[rev-vdW-DF2] alpha-cristobalite SiO2 (101) surface carrying 4.9 × 10¹⁴ single silanols/cm², band of the Si-O stretch of OH bonded to Si (mixed with the motion of the slab's own bonds; 4 modes per cell) at the reacting site after the step B-O-H* + HfCl4 → B-O-HfCl3* + HCl (earlier: BCl3 binds at O-H and loses Cl as HCl, then H2O replaces the grafted group's Cl with OH, releasing HCl (twice)), 1.6 nm² surface cell (remark: such values missed their lab check in r2SCAN+rVV10; the product may have lower forms): intensity-weighted band centre (harmonic) = 935 1/cm